Computed values

compound  symmetry  system  method  remark  result
a-InGaZnO$_4$ at a low density of 5.53 g/cm³  -  O atom (bonded to 1 In and 3 Zn at 1.98 to 2.05 Å), defect-free, quenched sample 8  LAK on r2SCAN geometries  such values missed their lab check; a learned potential made the glass; the sign means little, as η is near 1  ¹⁷O NMR quadrupolar coupling parameter C_Q 2.83 MHz
gas-phase reaction C2H6 → C2H5 + H  -  -  a collision-limit estimate on PBE0-D3(BJ) with Lindemann falloff  not checked against measurements  log10(k$_{max}$ / s⁻¹) at 300 °C in 100 Pa N$_2$, with k$_{max}$ an upper bound on the rate constant -19.7
β-Si3N4  P63/m  P on N's site, 6h N site, charge +1, 1 unpaired electron, no free-carrier scattering, averaged over directions  HSE06 (partly with r2SCAN force constants) + T-matrix and Boltzmann transport  the same calculation in r2SCAN missed its lab check on dopants that give free carriers; the defect's scattering is probably a little low; leaves out scattering by the defect's spin or reorientation; this method makes the pure crystal's conductivity far too high  κ$_{lat}$(300 K) at a defect concentration of 1×10¹⁷ cm⁻³ 204 W/m-K; phonon heat conductivity for 1 × 10¹⁸ defects per cubic centimetre at 300 K 197 W/m-K; phononic thermal conductivity at 300 K with 1 × 10¹⁹ defects per cubic centimetre 158 W/m-K; lattice thermal conductivity κ$_L$ (300 K, 1e20 defects/cm³) 75.8 W/m-K
a-Ga$_2$O$_3$  -  one H2 molecule, at one cell's lowest site, centred 2.44 Å from the nearest atom of the undisturbed glass, closest contact H to O 2.29 Å, at rest  r2SCAN+rVV10  a learned potential made the glass; for the intact gas, which may also react with the glass  net molecular charge (Bader) 0.00 e; guest molecule bond length 0.748 angstrom; Δr$_{max}$ of the host atoms 0.19 angstrom; ΔE$_{strain}$ of the amorphous host 0.04 eV
wurtzite GaN with Ca on 8.33% of the cation sites and Zr on 8.33% of the cation sites  -  (0001) film at 0% biaxial strain, one quasi-random Ga40Ca4Zr4N48 cell, single domain  r2SCAN+rVV10  not checked against measurements  elastic modulus C11 296 GPa; elastic modulus C12 134 GPa; elastic modulus C13 110 GPa; elastic modulus C33 296 GPa; elastic modulus C44 78 GPa
bare, unpassivated (10-10) AlN  -  surface N atom (bonded to 3 Al, and to Si of the adsorbate; 0.2 Å above the adsorbate-free surface's top heavy atom) beside reacted SiHMe3 (split into C2H7Si (on Al and N) and CH3 (on Al)), coverage 1.08 per nm²  r2SCAN on r2SCAN+rVV10 geometries  other products may be lower  atoms-in-molecules (AIM) charge on N in the ground state -2.38 e; Bader charge on core-ionised N, counting the hole's positive charge -1.77 e
(110)-oriented rock-salt MgO/CaO superlattice  -  3 and 1 cation planes in turn, stress-free, space group Pmmm  r2SCAN+rVV10  not checked against measurements  relative contribution of O orbitals to the VB edge 0.97; relative contribution of Mg orbitals to the CB edge 0.42; relative contribution of O orbitals to the CB edge 0.41; relative contribution of Ca orbitals to the CB edge 0.17
bulk SiGe (F-43m) in which Ga substitutes for 6.25% of the Ge (N_Ga = 1.5×10²¹ cm⁻³)  -  ordered alloy, periodic array of neutral dopants, at the undoped r2SCAN lattice, no spin-orbit coupling  DFT-r2SCAN  not checked against measurements  E$_V$(doped) − E$_V$(undoped) with the host cores aligned 0.177 eV; spectral weight retained by the valence band edge 96 %; Ga share of the VB edge 6.0 %; dopant-induced CB edge shift (host-core reference) 0.105 eV; remaining spectral weight at the bottom of the conduction band 99 %; Ga contribution to the conduction band minimum 2.4 %
gas-phase reaction InH2(tBu) → InH2 + tBu  -  -  PBE0-D3(BJ)  -  In-L bond length in the reactant (L = leaving ligand, bound through C) 2.194 angstrom; Σ(Wiberg-Mayer bond orders) to the leaving ligand 0.80; relaxed force constant of the breaking bond 167 N/m; Bader charge of the leaving ligand in the reactant -0.36 e; electronic dissociation energy to unrelaxed fragments 248 kJ/mol
tetragonal (P42/nmc) HfO2 with Ga on 12.5% of the cation sites and Ta on 12.5% of the cation sites  -  stress-free, one quasi-random Hf24Ga4Ta4O64 cell  r2SCAN+rVV10  the tetragonal cell is distorted, and is tetragonal only on average  CN_eff(O) 2.9; mean bond length around O 2.068 angstrom
decomposition of surface-bound Nb(CH$_3$O)$_2$ to surface-bound Nb(CH$_3$O) and CH$_3$O on silicon-terminated NbSi$_2$(10-12)  -  -  harmonic transition-state theory on r2SCAN+rVV10//rev-vdW-DF2  the same calculation in rev-vdW-DF2 missed its lab check on barriers; the saddle has no imaginary mode on a rigid slab  log10 of the forward rate constant in s⁻¹ at 200 °C 11.4; log10 of the forward rate constant in s⁻¹ at 300 °C 11.7; log10 of the forward rate constant in s⁻¹ at 400 °C 11.8; log₁₀(k_−1/s⁻¹), reverse step, per site with θ = 1 for each reacting adsorbate, T = 300 °C 8.2
the reaction MoF6* → MoF5* + F* on Mo(111)  -  -  optB88-vdW//rev-vdW-DF2  the same calculation in rev-vdW-DF2 missed its lab check; the saddle is mainly another motion than the bond's breaking  activation energy (E$_a$) relative to the adsorbed reactant state 0.06 eV; apparent activation barrier, referenced to the gas-phase reactant -3.45 eV
uncovered Cu(100) surface  -  etch step HF(g) → F (on 2 Cu) + H (on 2 Cu) (HF breaking its H-F bond), 1.01 nm² cell  r2SCAN+rVV10  not checked against measurements  adsorption energy before reaction (negative if bound) -0.25 eV; reaction energy referenced to the separated reactants -0.75 eV
gas-phase reaction AsH2(iPr) → AsH3 + propene  -  -  ωB97M(2)//PBE0-D3(BJ)  not checked against measurements  reaction enthalpy at 298 K 91.6 kJ/mol
the product complex of the gas-phase ligand exchange Ir(acac)(CO)2 + SiH2I2 → IrI(CO)2 + SiH2IOC(CH3)(CHC(CH3)(O))  -  singlet; acac: acetylacetonate  r2SCAN-D4//ωB97X-D3(BJ)  not checked against measurements  H$_{rel}$ (298 K, separated reactants as zero) -74.3 kJ/mol
iPr-dad adsorbed on Ni-terminated δ-Ni2Si(100) (axes b < a < c)  -  iPr-dad: 1,4-diisopropyl-1,4-diazabutadiene  rev-vdW-DF2  this method missed its lab check  adsorption energy, with more negative values meaning stronger binding -2.68 eV; E$_{form}$ (ref. CH$_4$(g), NH$_3$(g), H$_2$(g)) 5.61 eV
the reaction CH3CN* → CH2CN* + H* on Ni(111)  -  -  harmonic transition-state theory on RPBE//rev-vdW-DF2  -  log10 of the forward rate constant in s⁻¹ at 200 °C 2.6; log10 of the forward rate constant in s⁻¹ at 300 °C 4.4; log10 of the forward rate constant in s⁻¹ at 400 °C 5.7; log₁₀(k_−1/s⁻¹), reverse step, per site with θ = 1 for each reacting adsorbate, T = 300 °C 7.9; log10 of the reaction probability per incident gas molecule at 300 °C -8.0
one Zn atom on free-standing monolayer 1H-TaS2 with O in place of one S of the upper face  -  -  rev-vdW-DF2  the same calculation in r2SCAN+rVV10 missed its lab check  adsorption energy at the most stable site, relative to the isolated atom (positive = bound) 0.83 eV; relative energy of the permeation transition state (reference: isolated atom) 2.37 eV; energy relative to bulk Zn at its deepest site 0.27 eV; saddle-point energy for Zn permeation through the sheet, relative to bulk Zn 3.48 eV; energy at the global minimum site vs. adatom on the pristine sheet -0.04 eV; energy relative to an adatom on the pristine sheet at the transition state for passing through 3.16 eV
gas-phase protolysis MoOCl4 + (CH3)3CNH2 → MoO((CH3)3CNH)Cl3 + HCl  -  -  ωB97M-V//ωB97X-D3(BJ)  this method missed its lab check on activation energies  Δ‡H at 298 K (singlet PES, referenced to separated reactants) 22.8 kJ/mol
indium gallium oxide (amorphous, 2 In per 1 Ga)  -  O atom (bonded to 2 In and 1 Ga at 1.84 to 2.08 Å), defect-free, quenched sample 1  LAK on r2SCAN geometries  such values missed their lab check; a learned potential made the glass  ¹⁷O NMR quadrupolar coupling parameter C_Q 5.08 MHz
near-interface N dangling bond with three Ga back bonds for Si$_3$N$_4$ on polar-oriented GaN  -  0.8 Å into the GaN from interface 2, the N face, (000-1), of GaN against Si3N4, total charge 0, reaction: N• + H2 → N-H + H  HISS  one path at one site in one model; the released atom ends up bonded, not free; the reactants have a lower arrangement; not checked against measurements  energy of the reaction-path starting point relative to the neutral dangling bond and H$_2$ at infinite separation 0.32 eV
tetragonal ordered Ge$_{0.25}$Si$_{0.75}$  P-4m2  $\mathrm{H_{i}}$ defect, an ordered alloy  DFT-HSE06  -  distance between H and its nearest neighbor Si in the +1 charge state 1.60 angstrom; distance between H and its nearest neighbor Si in the -1 charge state 1.67 angstrom
the reaction Ti(CH3NCH2)(N(CH3)2)3* → Ti(N(CH3)2)3* + CH3NCH2* on Si-terminated TiSi(210) (axes b < c < a)  -  -  optB88-vdW//rev-vdW-DF2  the same calculation in rev-vdW-DF2 missed its lab check; the barrier may be too low, as DFT didn't follow the whole path  activation energy (E$_a$) relative to the adsorbed reactant state 0.52 eV
In-Ga-Zn oxide (amorphous, 1:1:2 metal atomic ratio)  -  O atom (bonded to 3 In and 1 Zn; 3.89 Å from the defect) at interstitial H (charge +1; as a hydroxyl; nearest metals Zn at 2.5 Å, Zn at 2.6 Å, In at 2.7 Å, In at 2.8 Å and Ga at 2.9 Å)  DFT-r2SCAN  not checked against measurements; a learned potential made the glass; includes a lasting rearrangement of the glass; without the cell's charged background, about 0.2 eV higher per unit of positive charge; with the core hole its sign may differ  O 1s XPS binding energy shift (initial-state approximation) referenced to the mean of all O sites in the defect-free film 0.36 eV; defect-induced initial-state shift in the O 1s binding energy of the same atom 0.23 eV
NiCl$_2$(10-14)  -  reaction Ni(PMe3)* + 2 Cl* → Ni vacancy + NiCl2(PMe3)(g) at a top Ni atom (originally bonded to 5 Cl), 1.44 nm² cell  RPBE//r2SCAN+rVV10  not checked against measurements; a structure isn't fully relaxed; another spin state is close in energy  energy cost of releasing the etch product from the surface into the gas phase 0.80 eV
SiH4 adsorbed on bare RuO2(110)  -  coverage 0.85 per nm², reacted: split into SiH2 (on O and Ru), H (on O) and H (on Ru), 2 Si-H bonds opened  RPBE  the same calculation in r2SCAN+rVV10 missed its lab check; the slab's magnetism is unchecked; other products may be lower  adsorption energy of the reacted state relative to the gas-phase molecule (negative if exothermic) -2.31 eV
gas-phase DEA channel Sc(SH)$_2$ + e⁻ → Sc(SH)⁻ + SH  -  -  r2SCAN-D4//ωB97X-D3(BJ)  not checked against measurements  thermodynamic threshold energy at 0 K 2.89 eV
otherwise H-passivated (110) surface of Si  -  band of the antisymmetric stretch of H bonded to two Si (one mode per cell) at the reacting site after the step SiH2Cl* → SiH* + HCl(g) (at two bonded surface atoms (Si-SiH2Cl and Si-H)), 1.3 nm² cell  r2SCAN+rVV10  the product may have lower forms  harmonic vibrational frequency 1567 1/cm; harmonic frequency with H replaced by D 1108 1/cm
In-Ga-Zn oxide (amorphous, 5:1:3 metal atomic ratio)  -  O atom (bonded to 2 In and 1 Ga; 1.88 Å from the defect) at interstitial H (charge +1; as a hydroxyl; nearest metals In at 2.5 Å, In at 2.7 Å, Zn at 2.8 Å, In at 2.9 Å and In at 3.0 Å)  DFT-r2SCAN  such values missed their lab check; a learned potential made the glass  ¹⁷O NMR quadrupolar coupling parameter C_Q 4.09 MHz; η$_Q$ 0.49
interstitial O at the Σ5(210)[001] STGB in CsCl-type NiAl  -  2.73 solute atoms per nm²  DFT-r2SCAN  -  closest O-Al approach 1.87 angstrom; Bader charge of the O solute -1.86 e; dilation normal to the GB plane relative to the clean GB 0.16 angstrom
reaction in which Cl$_2$ in water oxidizes the indium–phosphorus bond of the InP model cluster In(OH)$_2$(H$_2$O)-PH$_2$  -  3 further explicit waters, etchant at 1 mol/L, multistep oxidation  r2SCAN-D4/SMD//B3LYP-D4  this method missed its lab check; in ωB97M-V/SMD it lies below a neighboring minimum, so is no barrier from that side; includes the metal's uptake of water; the metal may hold too few waters  Gibbs energy of the first transition state relative to the separated reactants (P-Cl forms and Cl-Cl breaks, 25 °C) 10.0 kJ/mol
Zn-Hf co-doped wurtzite AlN with 12.5% Zn and 12.5% Hf on the cation sites  -  stress-free, one quasi-random Al36Zn6Hf6N48 cell, uniform polarization reversal through the layered hexagonal structure  DFT-PBEsol  not checked against measurements  ferroelectric switching energy barrier 135.7 meV per formula unit; ΔE between final and initial polarization states, E$_{final}$ − E$_{initial}$, with dopants kept on their original sites -7.6 meV per formula unit; P$_s$ = ΔP/2 along the c axis 120.7 μC/cm²